Computed values

| compound | symmetry | theory | remark | result |
|---|---|---|---|---|
| Cs2LiFe(CN)6 | Fm-3m | r2SCAN+rVV10 | the magnetic order is undecided | net moment 0.06 μB/atom |
| tetragonal Cs₂AlVF₆ | I4/mmm, no. 139 | r2SCAN | - | volume 17.2 Å³/atom |